Calculated properties

Al2GaAs3 in #156 (on the lattice of GaAl2P3) was studied in SevenNet-0 (machine-learned potential), where its Hill shear modulus equals 24.14 GPa, its Young's modulus (Voigt–Reuss–Hill average) equals 67.23 GPa, its single-crystal elastic constant C11 equals 141.6 GPa, its single-crystal elastic constant C12 equals 88.13 GPa, its single-crystal elastic constant C13 equals 83.17 GPa and its single-crystal elastic constant C33 equals 148.4 GPa.